With CHGNet 0.3.0 (machine-learned potential), we obtain for Ga2AlN3 [Immm] (-0.5% uniaxial strain along [001]) a strain energy per atom of 0.122 meV/atom and a stress along the uniaxial loading direction (positive for tension) of -0.769 GPa. Calculations on sphalerite (ZnS) (+1.5% biaxial strain in the (001) plane) with Stillinger-Weber (force field) yield a strain energy per atom of 2.263 meV/atom and an average in-plane stress (tensile positive) of 1.220 GPa. Calculations on InGa2Al3P6 [Cm, #8] (-0.8% uniaxial strain along [001]) with GFN1-xTB (tight binding) yield a strain energy per atom of 0.288 meV/atom and a stress along the uniaxial loading direction (positive for tension) of -0.510 GPa. With MACE-MPA-0 (machine-learned potential), we obtain for Ti6AlSiC4 [P-6m2] (-2.25% biaxial strain in the (0001) plane, other dimensions held) a strain energy per atom of 20.18 meV/atom and an average in-plane stress (tensile positive) of -12.30 GPa. Calculations on ordered W0.75Mo0.25O3 [Pmmm, #47] (+0.5% uniaxial strain along [100]) with CHGNet 0.3.0 (machine-learned potential) yield a strain energy per atom of 0.529 meV/atom and a stress along the uniaxial loading direction (positive for tension) of 2.423 GPa. Calculations on ordered Ge0.75Si0.25 [R3m, #160] (-1.2% biaxial strain in the (11-20) plane) with SevenNet-0 (machine-learned potential) yield a strain energy per atom of 1.949 meV/atom and an average in-plane stress (tensile positive) of -1.166 GPa. With PBE, we obtain for Ba2ZnAsBi [Ima2, #46] (+2.4% uniaxial strain along [100]) a strain energy per atom of 3.265 meV/atom and a stress along the uniaxial loading direction (positive for tension) of 1.256 GPa. Calculations on ordered Sn0.2Si0.8C [P3m1, #156] (+2% uniaxial strain along [1-100]) with SevenNet-l3i5 (machine-learned potential) yield a strain energy per atom of 4.223 meV/atom and a stress along the uniaxial loading direction (positive for tension) of 5.878 GPa. Calculations on ordered Mg0.5Zn0.5O [C2, #5] (+0.75% uniaxial strain along [010]) with MACE-MPA-0 (machine-learned potential) yield a strain energy per atom of 0.138 meV/atom and a stress along the uniaxial loading direction (positive for tension) of 0.488 GPa. Calculations on zinc-blende Si0.5Ge0.5 [F-43m, #216] (-1.2% biaxial strain in the (110) plane) with PET-OMAD-S (machine-learned potential) yield a strain energy per atom of 3.197 meV/atom and an average in-plane stress (tensile positive) of -2.000 GPa. With PET-OMAD-S (machine-learned potential), we obtain for Co3NiSi4 [R3, #146] (-2% biaxial strain in the (0001) plane) a strain energy per atom of 11.39 meV/atom and an average in-plane stress (tensile positive) of -8.796 GPa. With LDA, we obtain for rock-salt CaSe [Fm-3m, #225] (+2.4% uniaxial strain along [111]) a strain energy per atom of 3.197 meV/atom and a stress along the uniaxial loading direction (positive for tension) of 1.815 GPa. Calculations on HfZrO4 [I41/a] (+1.5% uniaxial strain along [001]) with r²SCAN yield a strain energy per atom of 2.019 meV/atom and a stress along the uniaxial loading direction (positive for tension) of 4.147 GPa. Calculations on KNbO3 [P4mm, #99] (+1.5% biaxial strain in the (001) plane) with MACE-MPA-0 (machine-learned potential) yield a strain energy per atom of 5.343 meV/atom and an average in-plane stress (tensile positive) of 4.182 GPa. Calculations on ordered Sn0.25Si0.75O2 [C2/m, #12] (+2% uniaxial strain along [010]) with PBE yield a strain energy per atom of 4.927 meV/atom and a stress along the uniaxial loading direction (positive for tension) of 8.689 GPa. Calculations on cinnabar-type HgSe [P3121] (+4.5% biaxial strain in the (10-10) plane) with PBEsol yield a strain energy per atom of 13.30 meV/atom and an average in-plane stress (tensile positive) of 1.621 GPa. Calculations on ordered InP0.8As0.2 [R3m, #160] (+3% biaxial strain in the (0001) plane) with MACE-MPA-0 (machine-learned potential) yield a strain energy per atom of 18.37 meV/atom and an average in-plane stress (tensile positive) of 3.457 GPa. With SevenNet-l3i5+D3(BJ) (machine-learned potential), we obtain for InN (-1% biaxial strain in the (11-20) plane) a strain energy per atom of 1.999 meV/atom and an average in-plane stress (tensile positive) of -2.014 GPa. With RPBE, we obtain for a 2D form of HgGeTe2 (+2.4% biaxial strain in its plane) a strain energy per atom of 8.783 meV/atom and an average in-plane stress (tensile positive) of 1.177 N/m. Calculations on tetragonal ZrO2 (-1.6% biaxial strain in the (001) plane) with PBEsol yield a strain energy per atom of 10.85 meV/atom and an average in-plane stress (tensile positive) of -9.574 GPa. With CHGNet 0.3.0+D3(BJ) (machine-learned potential), we obtain for LaBiAl2O6 [R32, #155] (+1.5% biaxial strain in the (0001) plane, other dimensions held) a strain energy per atom of 6.558 meV/atom and an average in-plane stress (tensile positive) of 6.382 GPa. Calculations on Ta2Nb4AsP5 [Imm2, #44] (+3% uniaxial strain along [001], other dimensions held) with r²SCAN yield a strain energy per atom of 11.89 meV/atom and a stress along the uniaxial loading direction (positive for tension) of 7.971 GPa. Calculations on TaWS2Se2 [P3m1] (+1.5% biaxial strain in the (0001) plane) with LDA yield a strain energy per atom of 6.431 meV/atom and an average in-plane stress (tensile positive) of 3.667 GPa. Calculations on Zn2InGaO5 [P6_3/mmc, #194] (+3% biaxial strain in the (0001) plane, other dimensions held) with PBEsol yield a strain energy per atom of 21.71 meV/atom and an average in-plane stress (tensile positive) of 9.448 GPa.